Calculated properties

C-type scandia by r²SCAN+rVV10 => formation energy -3.91 eV per atom; vs measured: formation enthalpy = -1906 kJ/mol (C-type)
ε-cobalt monosilicide by revPBE+D3 => lattice constant a 4.354 Å; vs measured: a = 4.45 Å (cP8)
chalcopyrite silver thiogallate in I-42d by BLYP (remark: the highest polar mode's) => TO phonon at Γ 308 cm⁻¹
copper aluminate spinel by MS2 => spin moment of Cu 0.71 μB